First-principles data

hexagonal Au2 Ga2 In1(0001) surface (P63/mmc), 19.7 Å film by PBEsol (remark: doubtful) -> average DOS within approximately ±0.2 eV of the Fermi level 0.412 states/eV per atom
ordered Mg0.75Cd0.25, (10-11)-oriented film, about 7 Å thick, with Au for the outermost Cd by revPBE (remark: doubtful: the k-mesh, or the interpolation on it, may be too coarse) -> average DOS within approximately ±0.2 eV of the Fermi level 0.486 states/eV per atom
cubic Ag3 Zn1(111) surface (Pm-3m), 4.6 Å film by PBE (remark: doubtful) -> average DOS within approximately ±0.2 eV of the Fermi level 0.354 states/eV per atom
rhombohedral In1 Tl1(11-20) surface (R-3m), 5.2 Å film by r2SCAN -> average DOS within approximately ±0.2 eV of the Fermi level 0.554 states/eV per atom
γ-TiCu(100) surface (P4/nmm), 7.8 Å film by PBE -> average DOS within approximately ±0.2 eV of the Fermi level 0.991 states/eV per atom
Heusler LuCu2In (Fm-3m) by PBE -> average DOS within approximately ±0.2 eV of the Fermi level 0.352 states/eV per atom, mean carrier speed at the Fermi energy 7.006 10⁵ m/s
orthorhombic Ru2 Si3 W1 Zr3(010) surface (Amm2), 11.8 Å film by r2SCAN -> average DOS within approximately ±0.2 eV of the Fermi level 0.566 states/eV per atom
Co1 Ge1 Ru1 Si1, (100)-oriented film, about 14 Å thick (on the ordered crystal's own axes), with Sn for the outermost Ge by PBEsol -> average DOS within approximately ±0.2 eV of the Fermi level 0.567 states/eV per atom, spin polarization around the Fermi energy -8.53 %, largest local magnetic moment (spin contribution) 0.614 Bohr magnetons